K3ScSi2O7 (P63/mmc), electrons | HSE06 with spin–orbit coupling | Seebeck coefficient at 600 K (doping 1e+18 per cm³) -520 μV/K | Seebeck coefficient at 600 K (doping 1e+19 per cm³) -324 μV/K | Seebeck coefficient at 600 K (doping 1e+20 per cm³) -145 μV/K | Seebeck coefficient at 600 K (doping 1e+21 per cm³) -37 μV/K
cubic cadmium(II) fluoride, holes | HSE06 with spin–orbit coupling | Seebeck coefficient at 600 K (doping 1e+18 per cm³) 870 μV/K | Seebeck coefficient at 600 K (doping 1e+19 per cm³) 672 μV/K | Seebeck coefficient at 600 K (doping 1e+20 per cm³) 474 μV/K | Seebeck coefficient at 600 K (doping 1e+21 per cm³) 277 μV/K
MgPtB$_2$O$_6$ (R$\bar{3}$, rhombohedral), electrons | r²SCAN with spin–orbit coupling | Seebeck coefficient at 600 K (doping 1e+18 per cm³) -842 μV/K | Seebeck coefficient at 600 K (doping 1e+19 per cm³) -643 μV/K | Seebeck coefficient at 600 K (doping 1e+20 per cm³) -445 μV/K | Seebeck coefficient at 600 K (doping 1e+21 per cm³) -246 μV/K
zinc orthoborate (P$\bar{1}$, triclinic), electrons | r²SCAN with spin–orbit coupling | Seebeck coefficient at 600 K (doping 1e+18 per cm³) -481 μV/K | Seebeck coefficient at 600 K (doping 1e+19 per cm³) -286 μV/K | Seebeck coefficient at 600 K (doping 1e+20 per cm³) -116 μV/K